Simulation summary

A nitrogen atom occupying an oxygen lattice site adjacent to a calcium atom occupying an aluminum lattice site in alpha-Al2O3 (charge +1, spin 1/2, about C1 symmetry, nucleus: Al with 6 O at 1.80 to 2.03 Å, 3.47 Å from the atom with the most spin) was studied in PBEsol on HSE06 geometries (remark: this charge is never the stable one; the isotropic part lacks core polarization), where its a_iso(²⁷Al) equals -3.59 MHz and its ²⁷Al anisotropic hyperfine constant b (A∥ = a + 2b) equals 1.34 MHz.

A vacant nitrogen site adjacent to a hafnium atom occupying an aluminum lattice site in w-AlN (charge -1, spin 1/2, about C1 symmetry, nucleus: Al with 4 N at 1.87 to 1.90 Å, 5.28 Å from the atom with the most spin) was studied in DD-PBE0 on HSE06 geometries (remark: the isotropic part lacks core polarization), where its a_iso(²⁷Al) equals 27.2 MHz and its ²⁷Al anisotropic hyperfine constant b (A∥ = a + 2b) equals 1.94 MHz.